formula & symmetry & case & functional & remark & result \\
\hline
ordered Mg₀.₅Zn₀.₅Se & P4̄m2, tetragonal & Sn atom occupying a Mg lattice site, an ordered alloy & DD-RSH-CAM & - & transition level above valence band (+2/+1) 2.00 eV; transition level below conduction band (+2/+1) 1.75 eV; transition level above valence band (+1/0) 2.28 eV; transition level below conduction band (+1/0) 1.47 eV \\
2H-AlN & - & complex formed by a Mg atom occupying an Al lattice site and a Mg atom occupying an Al lattice site, in its lowest form at each charge & HSE06 & not checked against measurements & transition level above valence band (+1/0) 0.05 eV; pressure coefficient of the transition level's height above the valence band (+1/0) -4 meV/GPa; pressure coefficient of the transition level's depth below the conduction band (+1/0) 48 meV/GPa \\